Computed values

With r²SCAN, we obtain for Al$_2$AmCmO$_6$ [Imm2] a 3p-projected electron count per Al site in the occupied bands of 0.6, a normalized first moment of the occupied Al 3p projected density of states about the VBM of -5.90 eV, a 6d-projected electron count per Am site in the occupied bands of 1.1, a normalized first moment of the occupied Am 6d projected density of states about the VBM of -4.76 eV, a 5f-projected electron count per Am site in the occupied bands of 6.2 and a normalized first moment of the occupied Am 5f projected density of states about the VBM of -0.96 eV.
With r²SCAN, we obtain for U$_2$AsN$_2$ [P$\bar{3}$m1] a 6d-projected electron count per U site in the occupied bands of 2.0, a centre of gravity of the occupied U 6d states with respect to the Fermi energy of -3.91 eV, a 5f-projected electron count per U site in the occupied bands of 2.7, a centre of gravity of the occupied U 5f states with respect to the Fermi energy of -1.37 eV, a 4s-projected electron count per As site in the occupied bands of 1.4 and a centre of gravity of the occupied As 4s states with respect to the Fermi energy of -10.38 eV.
With r²SCAN, we obtain for PdPt$_2$P [Cmcm] a 4d-projected electron count per Pd site in the occupied bands of 9.2, a centre of gravity of the occupied Pd 4d states with respect to the Fermi energy of -3.00 eV, a 5d-projected electron count per Pt site in the occupied bands of 8.9, a centre of gravity of the occupied Pt 5d states with respect to the Fermi energy of -3.88 eV, a 3p-projected electron count per P site in the occupied bands of 3.4 and a centre of gravity of the occupied P 3p states with respect to the Fermi energy of -6.45 eV.
With r2SCAN+rVV10, we obtain for Ba$_3$Zn$_2$Sb$_4$ [C2/m] a 5p-projected electron count per Ba site in the occupied bands of 6.0, a centre of gravity of the occupied Ba 5p states with respect to the Fermi energy of -13.97 eV, a 3d-projected electron count per Zn site in the occupied bands of 10, a centre of gravity of the occupied Zn 3d states with respect to the Fermi energy of -7.61 eV, a 5s-projected electron count per Sb site in the occupied bands of 1.8 and a centre of gravity of the occupied Sb 5s states with respect to the Fermi energy of -9.22 eV.
Calculations on CaLa$_3$Si$_8$ [P$\bar{4}$m2] with r²SCAN yield a 5d-projected electron count per La site in the occupied bands of 2.3, a centre of gravity of the occupied La 5d states with respect to the Fermi energy of -2.84 eV, a 4f-projected electron count per La site in the occupied bands of 0.2, a centre of gravity of the occupied La 4f states with respect to the Fermi energy of -1.64 eV, a 3p-projected electron count per Si site in the occupied bands of 2.9 and a centre of gravity of the occupied Si 3p states with respect to the Fermi energy of -3.82 eV.
With r²SCAN, we obtain for Al [Im-3m] a 3p-projected electron count per Al site in the occupied bands of 2.0 and a centre of gravity of the occupied Al 3p states with respect to the Fermi energy of -4.55 eV.
With r²SCAN, we obtain for La$_2$RhPdAu [P2$_1$/m] a 5d-projected electron count per La site in the occupied bands of 2.0, a centre of gravity of the occupied La 5d states with respect to the Fermi energy of -2.49 eV, a 4f-projected electron count per La site in the occupied bands of 0.2, a centre of gravity of the occupied La 4f states with respect to the Fermi energy of -2.19 eV, a 4d-projected electron count per Rh site in the occupied bands of 8.3 and a centre of gravity of the occupied Rh 4d states with respect to the Fermi energy of -2.48 eV.
With r2SCAN+rVV10, we obtain for CsEuSiS4 [P212121] a 5p-projected electron count per Cs site in the occupied bands of 6.0, a normalized first moment of the occupied Cs 5p projected density of states about the VBM of -7.42 eV, a 5d-projected electron count per Eu site in the occupied bands of 1.7, a 4f-projected electron count per Eu site in the occupied bands of 6.4, a normalized first moment of the occupied Eu 4f projected density of states about the VBM of -0.97 eV and a 3p-projected electron count per Si site in the occupied bands of 2.2.